Simulation summary

With r²SCAN, we obtain for trigonal Ca1 Ir1 O6 Sc1 (P-31c) a site-resolved magnetic moment (Ir) of 0.79 Bohr magnetons and a site-resolved magnetic moment (O) of 0.12 Bohr magnetons. With r²SCAN, we obtain for tetragonal Mo1 Pd3 (I4/mmm) a site-resolved magnetic moment (Mo) of 0.50 Bohr magnetons. Calculations on CoCr2Ti3(PO4)6 (P1) with r²SCAN+U yield a site-resolved magnetic moment (Co) of 2.61 Bohr magnetons. With r²SCAN, we obtain for tetragonal Ir2 Mg1 V1 (P4/mmm) a site-resolved magnetic moment (V) of 0.62 Bohr magnetons. Calculations on monoclinic Ba2 Ce1 Se6 U1 (P2_1/c) with r²SCAN+rVV10 yield a site-resolved magnetic moment (Ce) of -0.99 Bohr magnetons and a site-resolved magnetic moment (U) of 1.35 Bohr magnetons. Calculations on tetragonal Ni1 Pt4 Rh5 (P4/mmm) with r²SCAN yield a site-resolved magnetic moment (Ni) of 0.91 Bohr magnetons. With r²SCAN+U, we obtain for trigonal Br6 Li1 Tl1 U1 (P-31c) a site-resolved magnetic moment (U) of 1.97 Bohr magnetons. With r²SCAN, we obtain for hexagonal Co3 Cr1 Sc2 (P6_3/mmc) a site-resolved magnetic moment (Co) of 1.54 Bohr magnetons. Calculations on rhombohedral Ce3 Mg1 Rb3 S8 (R-3m) with r²SCAN+rVV10 yield a site-resolved magnetic moment (Ce) of 0.39 Bohr magnetons. With r²SCAN, we obtain for A-site-ordered spinel LiInCr4S8 a site-resolved magnetic moment (Cr) of 2.78 Bohr magnetons. Calculations on triclinic Cu2 O24 P6 V3 W1 (P1) with r²SCAN+U yield a site-resolved magnetic moment (W) of 0.40 Bohr magnetons. Calculations on orthorhombic Ni2 Pt3 Rh3 (Pmmm) with r²SCAN yield a site-resolved magnetic moment (Ni) of 1.02 Bohr magnetons. With r²SCAN, we obtain for orthorhombic Ga3 Ti2 V2 (Cmmm) a site-resolved magnetic moment (V) of 0.10 Bohr magnetons. With r²SCAN+rVV10, we obtain for monoclinic Cr2 Rb2 Se6 Ti1 (C2/m) a site-resolved magnetic moment (Cr) of 2.91 Bohr magnetons and a site-resolved magnetic moment (Ti) of 0.09 Bohr magnetons. Calculations on tetragonal CH3EuO7S (P4_3) with r²SCAN+rVV10 yield a site-resolved magnetic moment (Eu) of 5.98 Bohr magnetons. With r²SCAN+U, we obtain for FrAmW2O8 (P-1) a site-resolved magnetic moment (Am) of 5.44 Bohr magnetons. Calculations on orthorhombic Gd3 N1 Se3 (Pnma) with r²SCAN yield a site-resolved magnetic moment (N) of -0.04 Bohr magnetons. Calculations on Ti2MnFe3 (R-3m) with r²SCAN yield a site-resolved magnetic moment (Ti) of -1.12 Bohr magnetons, a site-resolved magnetic moment (Mn) of 2.80 Bohr magnetons and a site-resolved magnetic moment (Fe) of 2.44 Bohr magnetons. Calculations on hexagonal La3 N1 Sb1 (P6_3/mmc) with r²SCAN+rVV10 yield a site-resolved magnetic moment (La) of 0.05 Bohr magnetons. With r²SCAN+rVV10, we obtain for monoclinic C15H15CuNO5 (P2_1) a site-resolved magnetic moment (N) of 0.06 Bohr magnetons and a site-resolved magnetic moment (Cu) of 0.67 Bohr magnetons. With r²SCAN, we obtain for Nb3VMn4 (P4/mmm) a site-resolved magnetic moment (V) of -2.09 Bohr magnetons. With r²SCAN, we obtain for Cu2MnInS4 (I-42m) a site-resolved magnetic moment (Cu) of -0.16 Bohr magnetons, a site-resolved magnetic moment (Mn) of 3.96 Bohr magnetons and a site-resolved magnetic moment (S) of -0.04 Bohr magnetons. With r²SCAN, we obtain for tetragonal Fe1 Ir4 V5 (P4/mmm) a site-resolved magnetic moment (Fe) of 1.99 Bohr magnetons. With r²SCAN+U, we obtain for rhombohedral Cs3 F6 V1 (R-3m) a site-resolved magnetic moment (V) of 1.54 Bohr magnetons.